Calculated properties

When the reaction Hf(NMe2)4 → C8H23HfN4* + H* (by C-H scission; Hf(NMe2)4 = tetrakis(dimethylamido)hafnium) at a full inhibitor layer of HCOOH (bound by HCOOH → CHO2* + ½ H2; 6.7 per nm²), less one molecule per cell, on clean Cu(111) (1.48 nm² cell, gas at 10 Pa) is calculated with transition-state theory on optB88-vdW//r2SCAN+rVV10 (remark: not checked against measurements; an unconfirmed saddle; the inhibitors move aside, over an unknown barrier; with estimated vibrations), the Arrhenius activation energy of the reaction from the adsorbed state (250 °C) is 0.39 eV, the log10 of the rate constant of the reaction from the adsorbed state in s⁻¹ (250 °C) is 9.4, the log10 of the reverse rate constant in s⁻¹ (250 °C) is 7.4 and the log10 of the reaction probability per collision (250 °C) is 0.0.
When an isolated neutral Rb–La atom pair (lowest electronic state found, relative to the separate atoms) is calculated with scalar-relativistic PBE0 (remark: not checked against measurements), the interaction energy (0.8 Å apart) is 605.0 eV, the interaction energy (0.9 Å apart) is 390.3 eV, the interaction energy (1 Å apart) is 263.1 eV, the interaction energy (1.1 Å apart) is 182.0 eV, the interaction energy (1.2 Å apart) is 127.3 eV and the interaction energy (1.3 Å apart) is 89.60 eV.
When the N2H4* → 2 NH2* step on Mo(110) bearing an adlayer of 2.7 CH2CHCH2/nm² (1.12 nm² cell) is calculated with RPBE//rev-vdW-DF2 (remark: not checked against measurements), the reaction energy (each species adsorbed separately) is -2.91 eV.
When atomic nitrogen overlayer on the ruthenium (10-15) surface (1.35 nm² cell) is calculated with rev-vdW-DF2 (remark: the surface itself rearranges), the work function (14.8 per nm²) is 5.93 eV, the mean Bader charge per adsorbate (14.8 per nm²) is -0.82 e, the work function (18.5 per nm²) is 6.24 eV, the mean Bader charge per adsorbate (18.5 per nm²) is -0.78 e, the work function (19.2 per nm²) is 6.29 eV and the mean Bader charge per adsorbate (19.2 per nm²) is -0.77 e.